DFT results

1. Ca2Si5N8 (Cc, #9): an estimate of the branch point (r2SCAN+rVV10) EBP − E_VBM 1.68 eV
2. CaMg2F6 (P42/mnm, #136): r2SCAN ρ_calc 3.02 g/cm³, atomization energy per atom 5.12 eV/atom
3. ScFeIr (Imma, #74): r2SCAN B0 171 GPa
4. ScRuSn (P-62m): r2SCAN total magnetic moment per atom 0.0 Bohr magnetons per atom